DFT results

At the vdW-DF3-opt1 level, ordered ScMg₀.₅Zn₀.₅ (P4/mmm) shows a density of electronic states g(E) within roughly 0.2 eV on either side of the Fermi level of 1.040 states/eV per atom.